{"compound": "β-PbO", "space_group": "Pbcm", "method": "r²SCAN+rVV10", "electron effective mass m* [mₑ]": 0.34}
{"compound": "FeNi", "system": "(001) slab, ~9 Å slab cut parallel to {10-10} of the hexagonal parent structure, with Mn occupying the outermost Fe sites", "method": "DFT-PBEsol", "density of states N(E) averaged over approximately EF ± 0.2 eV [states/eV per atom]": 1.067, "spin polarisation near the Fermi level [%]": -32.96, "maximum local spin moment [μB]": 3.220}
{"compound": "ordered W0.5Mo0.5O3", "space_group": "Pmn21", "method": "DFT (LDA)", "remark": "doubtful: it includes the strain energy of another functional's geometry", "formation energy from the elements [eV per atom]": -2.29}
{"compound": "Al2Au", "space_group": "I4/mcm", "system": "neutral Al-on-Au antisite, 24-atom cell, Au-rich", "method": "DFT-PBEsol", "defect formation enthalpy ΔHf [eV]": 0.98}